Zn5MgS3Te3 (P3m1), neutral Zn on the Te site (site 1 of 3), 36 atoms per supercell, pure elements as reference / r²SCAN / formation enthalpy: 3.61 eV